PBEsol gives Ti2ZnSn in P4/mmm, No. 123 (in the unit cell of Ti2ZnAl) a ρ_ph(300 K) in the ab plane of 20.04 μΩ-cm, an e-ph resistivity at 300 K (I ∥ c) of 46.66 μΩ-cm, a total EPC strength λ of 0.398 and an electron mean free path at 300 K of 4.499 nm.

r2SCAN gives Mg2NbPd3 in P4/mmm, No. 123 a ρ_ph(300 K) in the ab plane of 16.23 μΩ-cm, an e-ph resistivity at 300 K (I ∥ c) of 12.98 μΩ-cm and an electron mean free path at 300 K of 11.32 nm.

PBEsol gives PtNiAl2 in P4/mmm a ρ_ph(300 K) in the ab plane of 11.78 μΩ-cm, an e-ph resistivity at 300 K (I ∥ c) of 14.37 μΩ-cm, a total EPC strength λ of 0.676 and an electron mean free path at 300 K of 11.28 nm.

PBEsol gives YCuZnAl in R3m, No. 160 (in the unit cell of CaCuZnAl) a ρ_ph(300 K) in the ab plane of 22.69 μΩ-cm, an e-ph resistivity at 300 K (I ∥ c) of 50.77 μΩ-cm, a total EPC strength λ of 0.523 and an electron mean free path at 300 K of 5.859 nm.